| compound | symmetry | case | functional | remark | result |
|---|---|---|---|---|---|
| beta-trisilicon tetranitride | P6<sub>3</sub>/m, hexagonal | C–C complex (C<sub>Si</sub>–C<sub>Si</sub>), spin magnetic moments of 0 and 1 μB in charge states 0 and -1, respectively, metastable in charge state -1 | DFT (r2SCAN) | one charge is never the lowest (negative U); the pair isn't bound at some charges | mass-weighted displacement ΔQ between the charge states (0/-1) 1.01 amu^½ Å; largest displacement of an atom between the charge states (0/-1) 0.19 Å |
| amorphous oxide with a metal composition of In:Ga:Zn = 2:3:1 | - | O atom (bonded to 1 In and 2 Ga at 1.85 to 2.10 Å), defect-free, melt-quenched sample 7 | LAK on r²SCAN geometries | such values missed their lab check; a learned potential made the glass | quadrupole coupling C_Q of ¹⁷O 4.25 MHz |
| amorphous In-Ga-Zn oxide (In:Ga:Zn = 3:2:1) | - | Zn atom (bonded to 4 O; 3.28 Å from the defect) at interstitial H (charge -1; as H on metal; nearest metals Zn at 1.8 Å, In at 1.8 Å, In at 2.7 Å, Zn at 3.3 Å and Zn at 3.3 Å) | DFT (r2SCAN) | such values missed their lab check; a learned potential made the glass; usually not the lowest form at this charge | quadrupole coupling C_Q of ⁶⁷Zn -9.5 MHz; field-gradient asymmetry η 0.82 |
| GaF<sub>3</sub>(01-12) with a single extra GaF<sub>3</sub> formula unit | - | reaction GaBr2* + F* + HBr(g) → GaBr3* + HF(g) at the added Ga atom (originally bonded to 6 F), 2.01 nm² supercell | r²SCAN+rVV10 | not checked against measurements; a state may be metastable | reaction energy of the ligand's uptake -0.15 eV |
| reaction chd* → cyclo[CH2CHCHCHCHCH]* + H* on Ru(0001) precovered with 3.1 Me-amd per nm² | - | 1.59 nm² cell, Me-amd: N,N'-dimethylacetamidinate, chd: 1,3-cyclohexadiene | rev-vdW-DF2 | this method missed its lab check on clean surfaces' barriers; any barrier to entering the layer is left out | energy of the transition state relative to the gas-phase reactant 0.18 eV |
| N vacancy with added 2 H near the interface of pseudomorphic Al0.25Ga0.75N on GaN(0001) | - | 1.0 Å into the Al0.25Ga0.75N from interface 1, the Ga face, (0001), of GaN against Al0.25Ga0.75N | hybrid DFT (HSE06) | one site in one model | net spin moment (charge state +1) 0.00 μB |
| rock salt magnesium monoxide | - | Ga–Al complex (Ga<sub>Mg</sub>–Al<sub>Mg</sub>), most favourable atomic arrangement for each defect charge | DD-r²SCAN | the pair may not be bound; not checked against measurements | lowest principal value of the elastic dipole (positive if it expands the crystal) (charge +2, Fermi level at the valence band top) -3.5 eV; middle principal value of the elastic dipole (positive if it expands the crystal) (charge +2, Fermi level at the valence band top) -3.3 eV; highest principal value of the elastic dipole (positive if it expands the crystal) (charge +2, Fermi level at the valence band top) -2.3 eV |
| InGaZnO<sub>4</sub> (amorphous, low density, 4.75 g/cm³) | - | O atom (neighbours Ga at 1.82 Å (which has 4 O), Zn at 1.86 Å (3 O), Zn at 1.88 Å (3 O); 3.32 Å from the defect) at an O vacancy (charge 0; the missing O was bonded to 1 In, 1 Ga and 1 Zn; nearest metals In at 1.7 Å, Ga at 1.7 Å, Zn at 2.4 Å, Ga at 3.0 Å and Zn at 3.7 Å) | r²SCAN with a full core hole | such values missed their lab check; a learned potential made the glass | shift of the onset of the O K-edge absorption (relative to the same atom without the defect) -0.02 eV; shift of the centroid of the O K-edge absorption (relative to the same atom without the defect) 0.13 eV |
| elementary step ScI<sub>2</sub>(ads) + H(ads) → ScI(ads) + HI(ads) on ScSi(010) (Sc/Si termination, axes c < a < b) | - | - | rev-vdW-DF2 | this method puts whole depositions too far uphill | reaction energy (each species adsorbed separately) 3.03 eV |
| bare NiAl(110) | - | ordered monolayer of the carboxylic acid C7H6O2 (R-COOH → RCOO* + ½ H2, R = phenyl), 4.33 molecules per nm², 2 per cell | rev-vdW-DF2 | this kind of calculation missed its lab check; such changes were mostly too negative | change in work function on coating -1.96 eV |
| amorphous In-Ga-O with In:Ga = 1:1 | - | O atom (of a hydroxyl; neighbours Ga at 1.95 Å (which has 5 O), In at 2.16 Å (5 O); H at 0.975 Å; 0.98 Å from the defect) at interstitial H (charge +1; as a hydroxyl; nearest metals Ga at 2.4 Å, Ga at 2.4 Å, In at 2.8 Å, In at 2.9 Å and Ga at 3.0 Å) | DFT (r2SCAN) | not checked against measurements; a learned potential made the glass; includes a lasting rearrangement of the glass; without the cell's charged background, about 0.2 eV higher per unit of positive charge; with the core hole its sign may differ | initial-state O 1s binding-energy shift (relative to its element's mean in the defect-free film) 0.54 eV; initial-state O 1s binding-energy shift (relative to the same atom without the defect) 0.87 eV |
| CHC overlayer on the Al/Cu-terminated θ-CuAl<sub>2</sub>(101) surface | - | supercell area of 1.41 nm² | rev-vdW-DF2 | - | work function (0.7 per nm²) 4.46 eV; mean Bader charge per adsorbate (0.7 per nm²) -2.49 e; work function (2.8 per nm²) 4.18 eV; mean Bader charge per adsorbate (2.8 per nm²) -2.60 e; work function (4.3 per nm²) 4.02 eV; mean Bader charge per adsorbate (4.3 per nm²) -2.47 e |